Computed values

According to r²SCAN, Ag4PdRh (space group Pmmm, orthorhombic) (remark: without LO-TO splitting) has a highest-frequency Γ mode without LO–TO splitting of 187 cm^-1.